Computed values

tetragonal CsKHf$_{4}$Sb$_{4}$ON in No. 123
functional: DFT (r2SCAN)
ρ: 7.09 g/cm3
formation energy ΔE$_{cp}$ relative to the most competing phases: 33 meV atom⁻¹
cohesive energy per atom: 4.94 eV/atom
DOS at E$_{F}$: 0.18 per eV per atom

orthorhombic NiBi (nickel bismuthide) in No. 63
functional: DFT (r2SCAN)
ρ: 11.90 g/cm3
formation energy ΔE$_{cp}$ relative to the most competing phases: 139 meV atom⁻¹
cohesive energy per atom: 3.33 eV/atom
DOS at E$_{F}$: 0.62 per eV per atom